DFT results

Q: What does r2SCAN+rVV10 give for γ-In2Se3?
A: The calculated energy gap is 1.49 eV.
Measurements on it find a band gap of 1.81 eV (γ).

Task: estimate the DFT-r2SCAN result for Th5SnSi2 (#140).
Answer: volume 28.0 Å^3/atom

Task: estimate the r2SCAN+rVV10 result for Li4In7AlGe4Sb4 (#156).
Answer: net spin moment 0.00 μB per atom

Q: What does DFT-r2SCAN give for BeAs (#139)?
A: The volume is 18.0 Å^3/atom.

Task: estimate the DFT-r2SCAN result for Mg2Sc4Zr3N9 (#71).
Answer: volume 11.4 Å^3/atom

Q: What does r2SCAN, with independent particles give for ScIrSi (#62)?
A: The k_film(365 nm) is 2.23 and the index of refraction of the film at 365 nm is 3.10.

Task: estimate the DFT-r2SCAN result for a (001)-oriented U2V2C3 surface (#12).
Answer: surface energy γ 2.03 J m-2

Q: What does r2SCAN, harmonic give for Ba3Sr3Au4Al4O10 (#146) (element: Au)?
A: The single-axis r.m.s. atomic displacement √⟨u²⟩ of Au at T = 298 K (r2SCAN meta-GGA) is 0.142 Å.

Q: What does DFT-r2SCAN give for Te2SeO7 (Pmn21)?
A: The shear modulus is 18 GPa and the Young's modulus is 45 GPa.

Task: estimate the r2SCAN+D4 with the gap of HSE06 result for HgS (#62).
Answer: minimum wavelength for anomalous GVD in a waveguide 649 nm

Task: estimate the DFT-r2SCAN result for a (02-21)-oriented TiTa3CoOs3Sb4 surface (#160) (spin polarisation off) (remark: may be polar).
Answer: surface energy γ 1.97 J m-2

Task: estimate the r2SCAN, intrinsic part, bands filled at 300 K result for IrOs2O6 (#136).
Answer: r2SCAN SHC -248 ħ/e S/cm and σ_SH (r2SCAN, spin ∥ spin current) 31 ħ/e S/cm

Task: estimate the DFT-r2SCAN result for a (111)-oriented Zr3W4N12 surface (#125).
Answer: surface energy γ 1.23 J m-2

Q: What does phonons at Γ and the response to a field (r2SCAN+rVV10) give for LiTaN2 (#166) (temperature: 300, carriers: holes, doping: 19)?
A: The AMSET input static dielectric constant ε_0 is 238.4 and the effective polar phonon energy is 77 meV.

Task: estimate the DFT-r2SCAN result for a (211)-oriented SiPF7 surface (#198).
Answer: surface energy γ 0.04 J m-2

Task: estimate the r2SCAN+rVV10 result for YBeSi2 (#63).
Answer: heat of formation -0.43 eV per atom

Q: What does r2SCAN+rVV10 give for YGeTe3 (#36) (temperature: 300)?
A: The largest eigenvalue of κ_lat (r2SCAN, phonon BTE, T = 300 K) is 3.88 W/(m·K), the isotopically pure average lattice thermal conductivity at room temperature (r2SCAN, BTE) is 2.91 W/(m·K), the 4ph scattering rate Γ_4ph normalised by the total rate for heat-carrying modes at room temperature (BTE with r2SCAN force constants) is 8.4 %, the phonon mean-free-path at a normalised accumulated thermal conductivity of 0.5 at room temperature (Peierls–Boltzmann equation, r²SCAN) is 70.1 nm, the phononic thermal conductivity κ_ph parallel to the crystallographic a axis at room temperature from the BTE at the r2SCAN level is 3.79 W/(m·K) and the phonon thermal conductivity along b at room temperature from r²SCAN Boltzmann transport calculations is 3.88 W/(m·K).

Task: estimate the DFT-r2SCAN result for the (010) surface of Sn2SeS (Pmn21).
Answer: surface energy γ 0.13 J m-2

Task: estimate the r2SCAN+rVV10 result for WMo3S8 (#160) (temperature: 300).
Answer: 4ph scattering rate Γ_4ph normalised by the total rate for heat-carrying modes at room temperature (BTE with r2SCAN force constants) 1.5 % and phonon mean-free-path at a normalised accumulated thermal conductivity of 0.5 at room temperature (Peierls–Boltzmann equation, r²SCAN) 198.4 nm

Task: estimate the DFT-r2SCAN result for NaCdSb (#62).
Answer: volume 26.9 Å^3/atom

Task: estimate the DFT-r2SCAN result for VCr3Si (R3m).
Answer: volume 12.4 Å^3/atom

Task: estimate the r2SCAN, for one domain at 0 K result for wurtzite LiCl.
Answer: absolute value of the piezoelectric charge constant d_33 along the c axis 18.3 pC/N

Q: What does DFT-r2SCAN give for Sc6ZrN7 (I4/mmm)?
A: The shear modulus is 172 GPa and the Young's modulus is 410 GPa.

Task: estimate the DFT-PBEsol result for FeCo3Ga4 (#229).
Answer: shear modulus 103 GPa and Young's modulus 265 GPa